Calculated properties

* monoclinic HfO2 (space group P21/c), Sc on Hf's site next to interstitial H, charge +1, spin 1/2, about C1 symmetry, nucleus: Hf with 7 O at 2.05 to 2.21 Å, 2.19 Å from the atom with the most spin: PBEsol on HSE06 geometries (remark: the isotropic part lacks core polarization) isotropic hyperfine coupling constant of ¹⁷⁷Hf -12.2 MHz, axial part (A∥ − A_iso)/2 of the ¹⁷⁷Hf hyperfine tensor -0.37 MHz